When orthorhombic AlRu2Sc in No. 44 is calculated with r²SCAN, the mean Bader charge (Sc) is 1.46 e, the mean Bader charge (Ru) is -1.48 e and the mean Bader charge (Al) is 1.51 e. We ran r²SCAN on LaAuGe2 in Cmcm and found that its states at Fermi level with spin-orbit coupling is 0.30 per eV per atom. When rhombohedral HfMgSc2 in No. 160 is calculated with r²SCAN, the states at the Fermi level per eV per atom of its element (Sc 3d) is 1.09 and the states at the Fermi level per eV per atom of its element (Hf 5d) is 0.88. When triclinic C12H10BiI3N2 in No. 2 is calculated with HSE06, the theoretical band gap is 2.72 eV. When orthorhombic BiCs2O8PW in No. 73 is calculated with r²SCAN, the electron density of states mass is 2.4 m_e, the effective density of conduction states at 300 K is 9.2e+19 per cm³, the distance to the next conduction band is 0.07 eV, the hole mass is 2.1 m_e, the hole density of states mass is 6.7 m_e and the effective density of valence states at 300 K is 4.4e+20 per cm³. We ran r²SCAN on Ba5Sr5Mg2 in C2/m and found that its volume is 53.8 Å³ per atom. We ran r²SCAN on monoclinic La3Rh2Si4 in No. 12 and found that its colour CIELAB (L*) is 72, its colour CIELAB (a*) is 2, its colour CIELAB (b*) is -3 and its colour CIELAB (C*) is 4. We ran r²SCAN on Pd3AuP8 in R-3 and found that its states at the Fermi level per eV per atom of its element (Pd 4d) is 0.36, its states at the Fermi level per eV per atom of its element (Au 5d) is 0.35 and its states at the Fermi level per eV per atom of its element (P 3p) is 0.33. When monoclinic AlK3Sc2Se6 in No. 12 is calculated with r2SCAN+rVV10, the distance to the next valence band is 0.00 eV. We ran r2SCAN+rVV10 on orthorhombic EuHgS4Sn in No. 40 and found that its largest spin moment within a sphere is 6.81 μB and its best other order less best altermagnet is -0.4 meV per magnetic atom. When hexagonal Ge2Ir3Sr in No. 191 is calculated with r²SCAN, the permittivity at 633 nm (ε1) is -4.4 and the permittivity at 633 nm (ε2) is 14. We ran r²SCAN on tetragonal ClF5TcTl2 in No. 107 and found that its sizes of spin moments (with spin-orbit coupling, Tc) is 1.68 μB.